Simulation summary

Crystal; Symmetry; System; Method; Remark; Result
RuRhGa2; P4/mmm; V(Rh)^0 defect, 32 atoms per supercell; r²SCAN; -; electronic density of states near the Fermi level (within about 0.4 eV) 0.398 states/eV per atom
Mg2RuPt9; P4/mmm; V(Mg)^0 defect, 24-atom simulation cell, with respect to the elemental phases; HSE06; doubtful: it includes the strain energy of another functional's geometry; ΔEf 3.66 eV
NiAl5; -; (110)-oriented film, approximately 8 Å thick, with Co on the outermost Al sites; PBEsol+SOC; -; "electronic density of states near the Fermi level (within about 0.2 eV) 1.080 states/eV per atom; highest spin magnetic moment among all atomic sites 1.451 Bohr magnetons; maximum absolute local orbital moment 0.155 Bohr magnetons"
CsScHgF6; P312; Kr(i)^0 defect, 27-atom simulation cell, with respect to the elemental phases; r²SCAN; -; ΔEf 0.70 eV
tetragonal perovskite PbTiO3; -; Ga(Pb) defect, with 16.7% gallium; PBEsol; -; "theoretical width of the largest electronic gap close to EF 1.103 eV; theoretical HOMO-LUMO energy gap ΔEHL 0.429 eV"
Mg2Cd3S4Te; R3m; -; r²SCAN; -; theoretical lowest direct bandgap 0.828 eV
alpha-UO3; P-3m1; (10-10) surface, 13.0 Å thin film; PBEsol; -; EA 5.62 eV
Sr3Al3SiGeNbO14; P3; -; SevenNet-0 (machine-learned potential); -; formation energy -2.89 eV per atom
Mo4Cr3WMn4Al4; P-43m; -; PBEsol+DMFT; -; "largest long-lived d-shell local moment in the paramagnetic state 1.121 Bohr magnetons; largest instantaneous d-shell magnetic moment 2.268 Bohr magnetons; ratio of the quasiparticle effective mass to the band mass 1.995"
BaMoF6; R-3m; (11-20) surface, 7.5 Å thin film; r²SCAN; -; EA 4.87 eV
YPd5Al2; I4/mmm; (100) surface, 8.2 Å thin film; MACE-MPA-0 (machine-learned potential); -; specific surface energy 1.35 J/m^2
Ag2GeS3; Imm2; (010) surface, 11.6 Å thin film; BEEF-vdW; doubtful: it includes the strain energy of another functional's geometry; specific surface energy 0.25 J/m^2
Ta4N5; I4/m; B(N) defect (5-fold site), on 1 of 20 sublattice sites; HSE06; -; electronic density of states near the Fermi level (within about 0.4 eV) 0.128 states/eV per atom
NaBa3P; P6_3/mmc; -; WC; -; electronic density of states near the Fermi level (within about 0.4 eV) 1.105 states/eV per atom
W3MoGe2Si6; C2/m; Al substituting for Ge, 25% Al; revTPSS; -; electronic density of states near the Fermi level (within about 0.4 eV) 0.202 states/eV per atom
Mg6ZnIn2; P-62m; V(Mg)^0 defect (12-fold site), 27-atom simulation cell, with respect to the elemental phases; PBEsol; -; ΔEf 0.95 eV